Calculations on V_O–H complex near the a-SiO2/a-InGaZnO4 interface (0.3 Å into the a-SiO2 from interface 1) with r2SCAN (remark: one site in one model; the passivant doesn't stay bonded at the defect; its depth differs with its charge; this method missed its lab check) yield an O–H bond length in charge state +3 of 0.984 angstrom, a harmonic O-H stretch wavenumber, charge state +3 of 3373 cm⁻¹, an anharmonic oxygen-hydrogen stretching wavenumber, charge +3 of 3100 cm⁻¹, a harmonic ν(O-D) at q = +3 of 2456 cm⁻¹ and an anharmonic O-D stretching frequency, charge state +3 of 2312 cm⁻¹.